rhombohedral Au$_{4}$Zn (10$\bar{1}$1) (R$\bar{3}$m, rhombohedral), 5.0 Å film by DFT-HSE06 → density of states within about 0.2 eV of the Fermi energy 0.259 states/eV per atom